Calculated properties

| Crystal | Case | Functional | Remark | min E_seg vs. substitutional solute in bulk NiAl (E_seg < 0: segregation favored) [eV] |
|---|---|---|---|---|
| NiAl (CsCl prototype), Σ3 (112)[1-10] symmetric tilt grain boundary, Cl on Ni site | A = 0.80 nm² per solute | r²SCAN | not checked against measurements | -0.62 |